Calculated properties

orthorhombic Ge1 Hf1 Ta1 [Ima2, No. 46]; HSE06; electronic DOS in a window of about ±0.2 eV centered on the Fermi energy 0.374 states/eV per atom
cubic Rh7 Ti1 [Fm-3m, No. 225]; HSE06; electronic DOS in a window of about ±0.2 eV centered on the Fermi energy 0.816 states/eV per atom
cubic Cu1 Ni1 V6 [Pm-3, No. 200]; r2SCAN+SOC; electronic DOS in a window of about ±0.2 eV centered on the Fermi energy 1.468 states/eV per atom
trigonal Al3 As1 In1 N3 [P3m1, No. 156]; HSE06; electronic DOS in a window of about ±0.2 eV centered on the Fermi energy 0.076 states/eV per atom
orthorhombic Ag1 Ni2 Pd1 Sn2 [Cmmm, No. 65]; optB88-vdW; electronic DOS in a window of about ±0.2 eV centered on the Fermi energy 0.539 states/eV per atom
Ti2S [P63/mmc]; SCAN; electronic DOS in a window of about ±0.2 eV centered on the Fermi energy 0.671 states/eV per atom
rhombohedral Mo1 N3 Ta1 W1 [R3, No. 146]; HISS+SOC; electronic DOS in a window of about ±0.2 eV centered on the Fermi energy 0.382 states/eV per atom
ScNb2Mn3 [P4/mmm], at 2 GPa; LDA (remark: doubtful: the result may owe much to the strain of another method's geometry); electronic DOS in a window of about ±0.2 eV centered on the Fermi energy 0.951 states/eV per atom; DOS spin polarization near EF -43.41 %; max. atomic spin moment ms 0.871 μ_B
SnSi6C [P3m1], at 10 GPa; HSE06; electronic DOS in a window of about ±0.2 eV centered on the Fermi energy 0.114 states/eV per atom
orthorhombic Al1 Nb1 Ta1 [Imma, No. 74]; r2SCAN; electronic DOS in a window of about ±0.2 eV centered on the Fermi energy 0.665 states/eV per atom
WRuCoNi [Pmmm]; PBEsol+SOC; electronic DOS in a window of about ±0.2 eV centered on the Fermi energy 0.699 states/eV per atom; max. atomic spin moment ms 0.600 μ_B; maximum on-site orbital magnetic moment (absolute value) 0.036 μ_B
tetragonal Cu1 Hf1 Sn1 [P4/nmm, No. 129]; r2SCAN; electronic DOS in a window of about ±0.2 eV centered on the Fermi energy 0.366 states/eV per atom; intraband plasma frequency ωp (isotropic average) 4.613 eV; ab-plane unscreened plasma frequency 4.692 eV; Drude plasma frequency for light polarized along c 4.450 eV; mean ρ0 × λ over crystal directions 15.38 10⁻¹⁶ Ω m²; bulk resistivity × MFP, basal plane 15.29 10⁻¹⁶ Ω m²
LaSc3 [Cmmm]; LDA; electronic DOS in a window of about ±0.2 eV centered on the Fermi energy 1.362 states/eV per atom
tetragonal Cu2 Nb1 Pt1 [P4/mmm, No. 123]; r2SCAN; electronic DOS in a window of about ±0.2 eV centered on the Fermi energy 1.076 states/eV per atom; ⟨vF⟩ 3.428 10⁵ m/s; intraband plasma frequency ωp (isotropic average) 5.767 eV; ab-plane unscreened plasma frequency 6.202 eV; mean ρ0 × λ over crystal directions 6.436 10⁻¹⁶ Ω m²; bulk resistivity × MFP, basal plane 5.819 10⁻¹⁶ Ω m²
ZnZr2Ti [P4/mmm]; PBEsol+SOC; electronic DOS in a window of about ±0.2 eV centered on the Fermi energy 1.248 states/eV per atom; ⟨vF⟩ 2.552 10⁵ m/s
orthorhombic Ir1 Mn1 Ni1 V1 [Pmmm, No. 47], -2% uniaxial strain along [100]; PBEsol+SOC (remark: doubtful); electronic DOS in a window of about ±0.2 eV centered on the Fermi energy 0.930 states/eV per atom; max. atomic spin moment ms 2.413 μ_B; maximum on-site orbital magnetic moment (absolute value) 0.034 μ_B